Simulation summary

MgSr2Sb2 (Cmc21) was studied in revTPSS, where its reciprocal of the direction-averaged inverse hole effective mass equals 0.526 m0.
Ag2CdSnS4 (Pmn21) was studied in GGA-PBEsol (remark: doubtful: the gap is so narrow that the bands may be inverted), where its reciprocal of the direction-averaged inverse hole effective mass equals 0.146 m0.
BiSbSe3 (Cm) was studied in N12, where its reciprocal of the direction-averaged inverse hole effective mass equals 0.659 m0.
Within GGA-PBEsol, K2BaCd2Te4 (C2/m) (remark: doubtful) is found to have a reciprocal of the direction-averaged inverse hole effective mass of 0.656 m0.
Within r²SCAN, HfGeO4 (P21/c) is found to have a reciprocal of the direction-averaged inverse hole effective mass of 1.817 m0.
CrLiKO4 (I-4) was studied in GGA-PBEsol (remark: doubtful), where its reciprocal of the direction-averaged inverse hole effective mass equals 5.582 m0.
AlCsTe2 (C2/c) was studied in GGA-PBEsol, where its reciprocal of the direction-averaged inverse hole effective mass equals 0.774 m0, its GH equals 5.92 GPa, its Hill-averaged Young's modulus equals 15.20 GPa, its ν_VRH equals 0.284 and its polycrystalline P-wave velocity equals 2.120 km/s.
Within rVV10, TlLiCl4 (C2/m) (remark: doubtful) is found to have a reciprocal of the direction-averaged inverse hole effective mass of 1.242 m0.
Within MS-B86bl, BaIn2O4 (Fd-3m) (remark: doubtful) is found to have a reciprocal of the direction-averaged inverse hole effective mass of 2.833 m0.
BeGeSb2 (I-42d) was studied in r²SCAN (remark: doubtful: the gap is so narrow that the bands may be inverted), where its reciprocal of the direction-averaged inverse hole effective mass equals 0.139 m0.
Sr3PbO4 (Pm-3m) was studied in GGA-PBEsol, where its reciprocal of the direction-averaged inverse hole effective mass equals 0.159 m0, its GH equals 53.97 GPa, its Hill-averaged Young's modulus equals 136.4 GPa, its highest Γ-point phonon frequency of the simulation cell equals 276.5 cm^-1, its ν_VRH equals 0.264 and its polycrystalline P-wave velocity equals 5.064 km/s.
Within r²SCAN, CaThI6 (C2/m) is found to have a reciprocal of the direction-averaged inverse hole effective mass of 1.273 m0.
GaCsO2 (C2/m) was studied in GGA-PBEsol, where its reciprocal of the direction-averaged inverse hole effective mass equals 0.743 m0, its GH equals 46.30 GPa, its Hill-averaged Young's modulus equals 121.8 GPa, its ν_VRH equals 0.315, its polycrystalline P-wave velocity equals 5.056 km/s and its transverse acoustic velocity vT in polycrystalline form equals 2.627 km/s.
Within LDA, Ta2Sr3O8 (R-3m) (remark: doubtful) is found to have a reciprocal of the direction-averaged inverse hole effective mass of 2.128 m0.
Within TASK, a two-dimensional structure of PtHf3S8 (P2/m) (1 ML) is found to have a reciprocal of the direction-averaged inverse hole effective mass of 0.573 m0.
BaSrNH (Cm) was studied in GGA-PBEsol, where its reciprocal of the direction-averaged inverse hole effective mass equals 1.455 m0, its GH equals 23.12 GPa, its Hill-averaged Young's modulus equals 57.67 GPa, its highest Γ-point phonon frequency of the simulation cell equals 751.9 cm^-1, its ΔE_mix vs. P-3m1 Ba2NH and P-3m1 Sr2NH equals 3.194 meV per atom and its ν_VRH equals 0.247.
Within rVV10, a two-dimensional structure of HfTeHI (R3m) (2 monolayers) is found to have a reciprocal of the direction-averaged inverse hole effective mass of 0.809 m0.
Within r²SCAN, Cu3TaSSe3 (R3m) is found to have a reciprocal of the direction-averaged inverse hole effective mass of 0.647 m0, a GH of 24.40 GPa, a Hill-averaged Young's modulus of 60.45 GPa, an elastic stiffness c11 of 71.77 GPa, an elastic stiffness c12 of 21.27 GPa and an elastic stiffness c13 of 24.55 GPa.
A two-dimensional structure of InSiTe3 (P-31m) (1 ML) was studied in r2SCAN+D3(BJ), where its reciprocal of the direction-averaged inverse hole effective mass equals 0.341 m0.
Within optPBE-vdW, Na5BrI4 (I4/mmm) is found to have a reciprocal of the direction-averaged inverse hole effective mass of 1.011 m0.
AlAg2BSe4 (I-4) was studied in mBEEF (remark: doubtful), where its reciprocal of the direction-averaged inverse hole effective mass equals 0.817 m0.
Within WC, Al4GaPSb4 (Imm2) is found to have a reciprocal of the direction-averaged inverse hole effective mass of 0.307 m0.
Ba2Mg2AsPH2 (P31m) was studied in mBEEF, where its reciprocal of the direction-averaged inverse hole effective mass equals 0.705 m0 and its ΔE_mix vs. P3m1 BaMgAsH and P3m1 BaMgPH equals 0.321 meV per atom.
Sc4C3 (I-43d) was studied in r2SCAN-L, where its reciprocal of the direction-averaged inverse hole effective mass equals 0.177 m0.